DFT results

crystal & symmetry & theory & result \\
\hline
BaBi(PO4)2 & P-3 & DFT-r2SCAN & electron effective mass 5.80 m0 \\
HfFeB$_{3}$ & No. 63 & r2SCAN+SOC & magnetocrystalline anisotropy energy per unit volume 0.073 MJ/m³; magnetic anisotropy energy (MAE) 0.021 meV per magnetic atom \\
BaCaAu$_{2}$In & No. 119 & DFT-r2SCAN & EFG V$_{zz}$ (Au) 34.8 ×10²¹ V/m²; η$_{Q}$(Au) 0.52; Au quadrupolar coupling magnitude 460 MHz; position of the highest-frequency peak in the gold NQR spectrum 240 MHz \\
La$_{2}$RhAu & No. 38 & DFT-r2SCAN & EFG V$_{zz}$ (Au) -12.8 ×10²¹ V/m²; η$_{Q}$(Au) 0.80; Au quadrupolar coupling magnitude 169 MHz; position of the highest-frequency peak in the gold NQR spectrum 93.3 MHz \\